r2SCAN+U gives the (0001) Mg2MnWO6 surface (space group R3) (remark: may be polar) a surface energy γ of 1.1 J/m^2.
HSE06 predicts that LaHfSbO6 (space group P312) has a cell volume per atom of 14 Å3/atom.
r2SCAN+rVV10 predicts that Ba2Ag3Ga (space group Imm2) has a heat of formation of -0.3 eV per atom.
r²SCAN predicts that the (102) BeAl2SiN4 surface (space group I-42m) has an ionization potential (IP) of 5.3 eV.
r²SCAN predicts that CaGd4O7 (space group C2/m) (remark: the magnetic order is undecided) has a maximum local moment m_max of 6.85 μB, a magnetisation μ_0M of 0.45 T and a ferromagnetic stabilization energy relative to the lowest competing magnetic order of -4 meV per magnetic atom.
G0W0@r2SCAN predicts that Ga4SnSb2Se (space group I-4) (start: r²SCAN, carriers: electrons) has a smallest principal electron effective mass (G₀W₀) of 0.04 m0, a largest principal electron effective mass (G₀W₀) of 0.07 m0, an assured electron DOS mass m_de from one-shot GW of 0.04 m0, a G0W0 Fermi surface complexity factor for electrons of 0.8 and an assured electron Fermi-surface complexity factor N_v*K* at the G₀W₀ level of 0.8.
r2SCAN+rVV10 gives SnSb4Se5S2 (space group P-3m1) a B_0 of 38 GPa.
r²SCAN predicts that MnTi3Se6 (space group R-3) has a maximum local moment m_max of 4.19 μB, a magnetisation μ_0M of 0.17 T and a ferromagnetic stabilization energy relative to the lowest competing magnetic order of 36 meV per magnetic atom.